GGA-PBEsol gives Li substituting for Cd in Mg2CdHgSe4 (space group P3m1) (1 in 4) (remark: doubtful: the moment doesn't fit the electron count, so bands are partly filled on this k-mesh) a total spin moment per cell of 0.516 Bohr magnetons and a highest spin magnetic moment among all atomic sites of 0.052 Bohr magnetons.

optPBE-vdW predicts that As substituting for S in UOS (space group P4/nmm) (1 in 8) has a total spin moment per cell of 14.53 Bohr magnetons and a highest spin magnetic moment among all atomic sites of 1.906 Bohr magnetons.

LDA gives Cl substituting for S in Ag3VSSe3 (space group R3m) (1/4 substitution) a total spin moment per cell of 1 Bohr magnetons and a highest spin magnetic moment among all atomic sites of 0.966 Bohr magnetons.

rSCAN gives Ca substituting for In in wolframite-type indium orthovanadate (1/4 substitution) a total spin moment per cell of 1 Bohr magnetons and a highest spin magnetic moment among all atomic sites of 0.234 Bohr magnetons.

r2SCAN+D3(BJ) predicts that Al substituting for Zn (site 4 of 4) in Mg2Zn4SSe5 (space group P3m1) (25% Al doping) (remark: doubtful) has a total spin moment per cell of 0.203 Bohr magnetons and a highest spin magnetic moment among all atomic sites of 0.058 Bohr magnetons.

r²SCAN predicts that Cr substituting for vanadium in Cs2VF6 (space group Fm-3m) (1/4 substitution) has a total spin moment per cell of 5 Bohr magnetons.

GGA-PBEsol gives neutral Li at an interstitial site in AmOCl (americium(III) oxychloride) (space group P4/nmm) (24 atoms per supercell) a total spin moment per cell of 49 Bohr magnetons and a highest spin magnetic moment among all atomic sites of 5.412 Bohr magnetons.

GGA-PBEsol gives Zr substituting for Ag (site 1 of 2) in Ag3PS4 (silver tetrathiophosphate) (space group Pmn2_1) (1/12 substitution) (remark: doubtful: the moment doesn't fit the electron count, so bands are partly filled on this k-mesh) a total spin moment per cell of 0.676 Bohr magnetons and a highest spin magnetic moment among all atomic sites of 0.111 Bohr magnetons.

r²SCAN gives a neutral Ta-site vacancy in K3Ta2NbO9 (space group Cmmm) (30 atoms per supercell) a total spin moment per cell of 5 Bohr magnetons and a highest spin magnetic moment among all atomic sites of 1.011 Bohr magnetons.

WC gives a neutral Bi-site vacancy in KBiS2 (potassium bismuth disulfide) (space group P-3m1) (36 atoms per supercell) (remark: doubtful: the moment doesn't fit the electron count, so bands are partly filled on this k-mesh) a total spin moment per cell of 2.75 Bohr magnetons and a highest spin magnetic moment among all atomic sites of 0.212 Bohr magnetons.

SCAN+rVV10 gives a neutral K self-interstitial in KCr5S8 (space group C2/m) (28 atoms per supercell) (remark: not the ground state; doubtful: the moment doesn't fit the electron count, so bands are partly filled on this k-mesh) a total spin moment per cell of 29.39 Bohr magnetons and a highest spin magnetic moment among all atomic sites of 2.957 Bohr magnetons.

HLE17 predicts that As substituting for S (next to 1 In, 2 Mg and 1 Sc) in MgScInS4 (space group Imma) (1/16 substitution) has a total spin moment per cell of 1 Bohr magnetons and a highest spin magnetic moment among all atomic sites of 0.414 Bohr magnetons.